DFT results

According to HSE06 hybrid DFT, Hf-site Bi in hafnium silicate (HfSiO4) [#141] (charge 0, spin 1/2, about D2d symmetry, nucleus: O with 1 Si at 1.63 Å, 1 Hf at 2.12 Å and 1 Bi at 2.35 Å, 2.35 Å from the atom with the most spin, mean of 4 alike) has a principal ¹⁷O hyperfine value (smallest in size) of -3.27 MHz, a principal ¹⁷O hyperfine value (middle in size) of -3.30 MHz, a principal ¹⁷O hyperfine value (largest in size) of -35.2 MHz and a core-polarization part of the isotropic ¹⁷O hyperfine coupling of 8.59 MHz.